Calculated properties

Task: estimate the PBEsol+DMFT at 600 K with a fixed double counting result for rhombohedral Ti2W10Re3Mn (No. 166) (double counting: fixed, bands: pbesol, kelvin: 600).
Answer: minimum of the magnetic-ion character at the VBM and at the CBM (DMFT, 0 if gapless or if the gap is set by a wide band) 0.00 %

Task: estimate the r2SCAN meta-GGA result for the (100) cubic NdNiSb surface (No. 216) (spin polarisation off).
Answer: surface energy 1.10 J m⁻²

Q: What does PBE0 give for Mn2FeWO6 (R3)?
A: The calculated minimum direct band gap is 3.04 eV, the calculated density is 6.50 g cm⁻³ and the formation energy ΔE_cp relative to the most competing phases is 19 meV atom⁻¹.

Q: What does r2SCAN meta-GGA give for Cu2AuGe (Pmn21)?
A: The atomic volume is 14.2 Å³ per atom.

Task: estimate the r2SCAN meta-GGA result for cubic Co6IrPd (No. 225).
Answer: largest atomic magnetic moment 2.12 μB, μ_0M_s 1.59 T, magnitude of the spin polarization at the Fermi level 57 % and energy change from FM to the most stable non-FM ordering 148 meV per magnetic atom

Q: What does r2SCAN meta-GGA give for tetragonal CrCo3Ga8 (No. 123)?
A: The E_f is -0.12 eV/atom.

Q: What does r2SCAN meta-GGA give for hexagonal Mg4Mn3Ga3Ge2 (No. 187)?
A: The E_f is -0.03 eV/atom.

Q: What does r²SCAN+U give for trigonal copper(I) fluoride (CuF) (No. 152)?
A: The total magnetic moment per atom is 0.00 μ_B/atom.

Q: What does HSE06 hybrid DFT give for GeTcO4 (P21/c)?
A: The calculated energy gap is 2.52 eV.

Q: What does r2SCAN meta-GGA give for trigonal InMoN2 (No. 164)?
A: The calculated energy gap is 0.00 eV.

Q: What does PBEsol+DMFT at 600 K with a fixed double counting, paramagnetic give for tetragonal Co3Cu5 (No. 129)?
A: The band gap of the paramagnetic state from DMFT is 0.0 eV, the ratio of the DMFT effective mass to the band mass is 2.13, the γ_DMFT per f.u. is 56.1 mJ/(mol K²), the largest instantaneous local magnetic moment along one axis from DMFT is 1.64 μB and the max. long-lived local moment m_z (DMFT, PM phase) is 0.91 μB.

Task: estimate the DFT (PBEsol) result for trigonal TiV8 (No. 164).
Answer: calculated energy gap 0.00 eV